Computed values

Compound; Space group; Functional; Result
Hf₂NP; R3̄m; PET-OMat-S (machine-learned potential); "second-order elastic constant C44 140.3 GPa; Poisson's ratio from the Hill-averaged bulk and shear moduli 0.252; polycrystalline longitudinal elastic wave velocity v_l 5.409 km/s; shear sound speed (polycrystalline) 3.116 km/s; Debye temperature Θ_D from the average sound velocity 420.7 K"
CuGa₈Lu₂; P4/mmm; r²SCAN; "second-order elastic constant C33 142.4 GPa; second-order elastic constant C44 35.07 GPa; Poisson's ratio from the Hill-averaged bulk and shear moduli 0.292; polycrystalline longitudinal elastic wave velocity v_l 3.979 km/s; shear sound speed (polycrystalline) 2.156 km/s; Debye temperature Θ_D from the average sound velocity 275.6 K"